First-principles data

rev-vdW-DF2 predicts that adsorbed Ru(CO)$_{2}$ on Ru(0001) with preadsorbed N at 3.9 atoms/nm² (surface cell area 1.02 nm²) (remark: this method missed its lab check on clean surfaces; the search may have missed a lower arrangement of the layer) has an E$_{f}$ (vs. Ru(s), CH$_{4}$(g), H$_{2}$O(g), H$_{2}$(g)) of 3.31 eV and a shift in adsorption energy vs. the clean surface (positive if weaker) of 0.52 eV.

r2SCAN+rVV10//rev-vdW-DF2 predicts that SiHBr$_{2}$* on Mo(110) (remark: the same calculation in rev-vdW-DF2 missed its lab check; some starts fell apart, so it may be short-lived) has a formation energy w.r.t. HBr(g) + SiH$_{4}$(g) + H$_{2}$(g) of -3.87 eV.

HSE06 hybrid DFT predicts that O_i in a-InGaZnO$_{4}$ (quench rate 270 K/ps) (at a site where it rests at charge 0 as a peroxide ion, with O bonded to Ga at 1.95 Å, Zn at 2.02 Å, and O bonded to Zn at 1.95 Å, In at 2.15 Å, Fermi level at the conduction band minimum, against ½O2) (remark: a learned potential made the glass; not checked against measurements, and a related check on crystals missed; one site in one model) has an energy of formation for charge state 0 of 0.66 eV and an energy of formation for charge state -2 of -1.32 eV.

optB88-vdW//rev-vdW-DF2 predicts that flake-C10 adsorbed on Rh(211) (flake-C10: two fused rings of six bare carbon atoms) (remark: the same calculation in rev-vdW-DF2 missed its lab check) has a formation energy referenced to gas-phase CH$_{4}$ and H$_{2}$ of 16.33 eV.